First-principles data

Formula; Space group; System; Theory; Remark; Result; observed
Ni₂Ru₄NbTa; I4/mmm, #139; -; r2SCAN; -; "unit-cell edge length a 5.424 Å; c 7.447 Å; ρ 12.06 g/cc; ⟨dNN⟩ 2.673 Å"; -
HgRuSrH₆; R3m, #160; -; AM05; -; frequency of the lowest Γ-point optical mode (negative values denote imaginary frequencies) 76.03 1/cm; -
Ag₃Pt; P6₃/mmc, #194; -; HSE06; -; DOS near EF (about ±0.2 eV) 0.249 states/eV per atom; -
NiCo₂W; P4/mmm, #123; -; r²SCAN-L; -; average volume per atom 11.6 Å3/atom; -
CaV2O6; C2/m; -0.5% uniaxial strain along [001]; PBEsol; -; static dielectric constant κ 11.3; unstrained CaV2O6 (C2/m): static permittivity = 10.2 (ceramic, microwave frequency)
AlCuS₂; P6₃/mmc, #194; +2.4% uniaxial strain along [11-20]; LDA; -; "frequency of the lowest Γ-point optical mode (negative values denote imaginary frequencies) 23.03 1/cm; mean high-frequency relative permittivity 7.118; isotropically averaged refractive index n(λ → ∞) 2.668"; unstrained AlCuS2 (chalcopyrite, I-42d): refractive index = 2.4
PRhF₆; R3̄, #148; -; N12; doubtful: it includes the strain energy of another functional's geometry; ΔHf -1.97 eV/atom; -
TiO₂-II; Pbcn, #60; -1% biaxial strain in the (001) plane; PBEsol; -; computed min. direct gap 2.665 eV; unstrained TiO2 (anatase, I41/amd): smallest direct gap = 3.5 eV